Calculated properties

| Compound | Symmetry | Method | Remark | Result |
|---|---|---|---|---|
| Zr-Ir compound Zr₃Ir₄ | No. 148 | r2SCAN meta-GGA | - | ⟨V_Bader⟩(Zr) 12.1 Å3; ⟨V_Bader⟩(Ir) 21.3 Å3 |
| Mg-Zr-Zn compound Mg₂ZrZn | No. 99 | r2SCAN meta-GGA | - | theoretical band gap 0.00 eV |
| AuCl (gold chloride) | No. 138 | r²SCAN+rVV10 | - | in-plane (ab) hole effective mass 0.54 mₑ; mh* (∥ c) 12 mₑ |
| Mn₂Se₃ (manganese selenide) | No. 166 | r²SCAN+rVV10 | - | atomic volume 20.8 Å3/atom |
| Mo-Ru-Ga compound MoRu₄Ga₃ | No. 139 | r2SCAN meta-GGA | metallic, and in good metals electrons carry most of the heat | Pugh ratio (K/G) 2.33; longitudinal sound velocity vL 6.05 km/s; shear-wave speed cs 3.16 km/s; mean sound speed 3.53 km/s; Debye temperature TD 439 K; minimum phonon thermal conductivity 1.2 W/m·K |
| Ca₃Si₈P₁₄ | No. 14 | r²SCAN shifted to the HSE06 gap | - | static index of refraction (electronic only) 3.09; high-frequency dielectric constant 9.56; refractive index at 589 nm 3.58; optical anisotropy Δn in the long-wavelength limit 0.098; optical anisotropy Δn (589 nm) 0.217; direct absorption edge (α = 1 μm⁻¹) 2.15 eV |
| RbPrSe₂ (rubidium praseodymium selenide) | No. 166 | r²SCAN+rVV10 | - | ⟨q_Bader⟩(Rb) 0.79 e; ⟨q_Bader⟩(Pr) 1.90 e; ⟨q_Bader⟩(Se) -1.35 e |
| Ba-Ir-Au-Bi compound BaIrAuBi₂ | No. 11 | r²SCAN+rVV10 | - | absorptive part of the interband relative permittivity at 3 eV 9.5; absorptive part of the interband relative permittivity at 5 eV 8.7 |